Computed values

| Compound | System | Method | Remark | Ea,rev (from adsorbed products) [eV] |
|---|---|---|---|---|
| slab of Si(111) whose top-layer atoms are each capped with one H | etch step (*Si)Si(OH)3 + H2O(g) + NH3(g) → *SiH + NH3(g) + Si(OH)4(g) (H2O breaking the last Si-Si back bond, with NH3 as the proton's relay; once the site has reacted with 2 H2O), 1.15 nm² supercell | rev-vdW-DF2//r2SCAN+rVV10 | r2SCAN+rVV10 missed its lab check on barriers; a higher saddle may lie on the way; may include the relief of strain in an etched pit | 1.60 |